Computed values

An ordered monolayer of the phosphonic acid C8H19O3P (R-PO(OH)2 → RPO3* + H2, R = octyl) on bare Ru(0001) (4.54 molecules per nm², 2 per cell) was studied in rev-vdW-DF2 (remark: not checked against measurements), where its monolayer formation energy per molecule from the uncoated substrate and the vapor (negative values favorable) equals -2.52 eV, its areal reaction energy ΔE/A (uncoated surface and gas as reference, ΔE < 0 favorable) equals -11.4 eV/nm² and its bare-surface work function Φ0 equals 5.34 eV.

Within r2SCAN+rVV10 on rev-vdW-DF2 geometries, an ordered monolayer of the phosphonic acid C4H11O3P (R-PO(OH)2 → RPO3H* + H*, R = butyl, H* on a surface anion) on clean (101) facet of anatase-phase TiO2 (molecules packed at 5.17 per nm², 2 to a cell) (remark: not checked against measurements; protons moved, so the layer isn't quite the equation's product) is found to have a monolayer formation energy per molecule from the uncoated substrate and the vapor (negative values favorable) of -2.34 eV.

Within optB88-vdW on rev-vdW-DF2 geometries, an ordered monolayer of the thiol C18H38S (R-SH → RS* + ½ H2, R = octadecyl) on bare Au(111) (5.49 molecules per nm², 2 per cell) (remark: not checked against measurements; without the metal adatoms that real thiolates bind; without the herringbone reconstruction) is found to have a monolayer formation energy per molecule from the uncoated substrate and the vapor (negative values favorable) of -2.49 eV.

Within BEEF-vdW on rev-vdW-DF2 geometries, an ordered monolayer of the sulfonic acid C12H26O3S (R-SO3H → RSO3* + H*, R = dodecyl, H* on a surface anion) on clean (0001) facet of α-phase Al2O3 (molecules packed at 2.56 per nm², 1 to a cell) (remark: not checked against measurements) is found to have a monolayer formation energy per molecule from the uncoated substrate and the vapor (negative values favorable) of -3.47 eV.

Within optB88-vdW on rev-vdW-DF2 geometries, an ordered monolayer of the thiol C8H18S (R-SH → RS* + ½ H2, R = octyl) on bare (0001)-oriented cobalt surface (molecules packed at 5.44 per nm², 2 to a cell) (remark: not checked against measurements) is found to have a monolayer formation energy per molecule from the uncoated substrate and the vapor (negative values favorable) of -2.55 eV.

Within r2SCAN+rVV10 on rev-vdW-DF2 geometries, an ordered monolayer of the thiol C12H23F3S (R-SH → RS* + ½ H2, R = 12,12,12-trifluorododecyl) on bare (111)-oriented copper surface (molecules packed at 4.55 per nm², 1 to a cell) (remark: not checked against measurements; without the metal adatoms that real thiolates bind) is found to have a monolayer formation energy per molecule from the uncoated substrate and the vapor (negative values favorable) of -2.36 eV.

An ordered monolayer of the phosphonic acid C8H19O3P (R-PO(OH)2 → RPO3H* + ½ H2, R = octyl) on bare (110)-oriented tantalum surface (molecules packed at 3.72 per nm², 2 to a cell) was studied in BEEF-vdW on rev-vdW-DF2 geometries (remark: not checked against measurements), where its monolayer formation energy per molecule from the uncoated substrate and the vapor (negative values favorable) equals -3.08 eV and its bare-surface work function Φ0 equals 5.00 eV.

Within BEEF-vdW on rev-vdW-DF2 geometries, an ordered monolayer of the thiol C18H38S (R-SH → RS* + H*, R = octadecyl, H* on a surface anion) on bare rutile SnO2(110) (molecules packed at 3.11 per nm², 2 to a cell) (remark: not checked against measurements; sensitive to the slab's thickness) is found to have a monolayer formation energy per molecule from the uncoated substrate and the vapor (negative values favorable) of -2.40 eV.

Within BEEF-vdW on rev-vdW-DF2 geometries, an ordered monolayer of the phosphonic acid C18H39O3P (R-PO(OH)2 → RPO3* + H2, R = octadecyl) on clean (100) facet of TiN (molecules packed at 3.2 per nm², 2 to a cell) (remark: not checked against measurements) is found to have a monolayer formation energy per molecule from the uncoated substrate and the vapor (negative values favorable) of -3.98 eV and a bare-surface work function Φ0 of 3.15 eV.

Within BEEF-vdW on rev-vdW-DF2 geometries, an ordered monolayer of the thiol C10H5F17S (R-SH → RS* + H*, R = 1H,1H,2H,2H-perfluorodecyl, H* on a surface anion) on bare wurtzite ZnO(10-10) (molecules packed at 2.39 per nm², 2 to a cell) (remark: not checked against measurements) is found to have a monolayer formation energy per molecule from the uncoated substrate and the vapor (negative values favorable) of -2.56 eV.

Within optB88-vdW on rev-vdW-DF2 geometries, an ordered monolayer of the alkyne C20H38 (R-C≡CH → RCC* + ½ H2, R = octadecyl) on bare (110)-oriented tungsten surface (molecules packed at 4.04 per nm², 2 to a cell) (remark: not checked against measurements) is found to have a monolayer formation energy per molecule from the uncoated substrate and the vapor (negative values favorable) of -5.45 eV.

Within r2SCAN+rVV10 on rev-vdW-DF2 geometries, an ordered monolayer of the phosphonic acid C10H6F17O3P (R-PO(OH)2 → RPO3H* + H*, R = 1H,1H,2H,2H-perfluorodecyl, H* on a surface anion) on adsorbate-free monoclinic HfO2(001) surface (molecules packed at 1.9 per nm², 1 to a cell) (remark: not checked against measurements; protons moved, so the layer isn't quite the equation's product; includes a rearrangement of the surface; the reference surface relaxed to a lower form) is found to have a monolayer formation energy per molecule from the uncoated substrate and the vapor (negative values favorable) of -5.45 eV.

Within rev-vdW-DF2, an ordered monolayer of the alkene C14H12 (Si-H* + R-CH=CH2 → Si-CH2CH2R*, R = biphenyl-4-yl) on H-capped Si(111) (every first-layer Si bearing a single H) (molecules packed at 5.21 per nm², 2 to a cell) (remark: not checked against measurements) is found to have a monolayer formation energy per molecule from the uncoated substrate and the vapor (negative values favorable) of -1.66 eV and an areal reaction energy ΔE/A (uncoated surface and gas as reference, ΔE < 0 favorable) of -8.7 eV/nm².

Within BEEF-vdW on rev-vdW-DF2 geometries, an ordered monolayer of the alcohol C10H5F17O (R-OH → RO* + H*, R = 1H,1H,2H,2H-perfluorodecyl, H* on a surface anion) on clean (111) facet of Cu2O (molecules packed at 1.61 per nm², 1 to a cell) (remark: not checked against measurements; a non-stoichiometric surface may be more stable; protons moved, so the layer isn't quite the equation's product; includes a rearrangement of the surface; the reference surface relaxed to a lower form) is found to have a monolayer formation energy per molecule from the uncoated substrate and the vapor (negative values favorable) of -1.61 eV.

Within optB88-vdW on rev-vdW-DF2 geometries, an ordered monolayer of the silanetriol C2H8O3Si (O-H* + R-Si(OH)3 → O-Si(OH)2R* + H2O, R = ethyl) on (0001)-oriented alpha-quartz SiO2 substrate with 9.7 geminal surface hydroxyls per nm² (molecules packed at 3.25 per nm², 2 to a cell) (remark: not checked against measurements; the silanes aren't cross-linked) is found to have a monolayer formation energy per molecule from the uncoated substrate and the vapor (negative values favorable) of -0.74 eV.

An ordered monolayer of the phosphonic acid C8H19O3P (R-PO(OH)2 → RPO3H* + H*, R = octyl, H* on a surface anion) on adsorbate-free monoclinic WO3(001) surface (molecules packed at 3.69 per nm², 2 to a cell) was studied in BEEF-vdW on rev-vdW-DF2 geometries (remark: not checked against measurements; protons moved, so the layer isn't quite the equation's product), where its monolayer formation energy per molecule from the uncoated substrate and the vapor (negative values favorable) equals -1.79 eV.

Within BEEF-vdW on rev-vdW-DF2 geometries, an ordered monolayer of the silanetriol C12H28O3Si (O-H* + R-Si(OH)3 → O-Si(OH)2R* + H2O, R = dodecyl) on (0001)-oriented β-Si3N4 functionalized with OH (6.0 nm⁻²) and NH (6.0 nm⁻²) (molecules packed at 2 per nm², 1 to a cell) (remark: not checked against measurements; the silanes aren't cross-linked) is found to have a monolayer formation energy per molecule from the uncoated substrate and the vapor (negative values favorable) of -1.34 eV.

Within rev-vdW-DF2, an ordered monolayer of the carboxylic acid C11H5F17O2 (R-COOH → RCOO* + ½ H2, R = 1H,1H,2H,2H-perfluorodecyl) on bare (110)-oriented molybdenum surface (molecules packed at 2.86 per nm², 1 to a cell) (remark: not checked against measurements; a carboxylate has bent over, and binds through its carbon too) is found to have a monolayer formation energy per molecule from the uncoated substrate and the vapor (negative values favorable) of -2.92 eV and an areal reaction energy ΔE/A (uncoated surface and gas as reference, ΔE < 0 favorable) of -8.3 eV/nm².

Within rev-vdW-DF2, an ordered monolayer of the thiol C11H24S (R-SH → RS* + ½ H2, R = undecyl) on bare (111)-oriented silver surface (molecules packed at 5.56 per nm², 2 to a cell) (remark: not checked against measurements; without the metal adatoms that real thiolates bind) is found to have a monolayer formation energy per molecule from the uncoated substrate and the vapor (negative values favorable) of -1.53 eV and an areal reaction energy ΔE/A (uncoated surface and gas as reference, ΔE < 0 favorable) of -8.5 eV/nm².